First-principles data

According to r²SCAN, Si-site Ga in the core of the 90° Si-core Shockley partial in SiC (F$\bar{4}$3m) (Burgers vector 1/6⟨112⟩, line along ⟨110⟩, glide plane (111), core structure: glide set, with the double-period reconstruction, one defect per 12.3 Å of line) has a d$_{min}$(Ga–X) in bulk, X = any neighboring atom, charge state -1 of 2.00 Å and a q_Löwdin(Ga), bulk, defect charge -1 of 0.53 e.